DFT results

compound & symmetry & system & method & lowest zone-center optical phonon frequency (negative if imaginary) [cm^-1] \\
\hline
Ba$_2$LaZrO$_6$ & C2/m & -2.4% strain applied along the [010] axis & MACE-MPA-0 (machine-learned potential) & 48.41 \\
germanium disulphide (GeS$_2$) & Fdd2 & -0.8% strain applied along the [010] axis & PET-OMAD-S (machine-learned potential) & 42.72 \\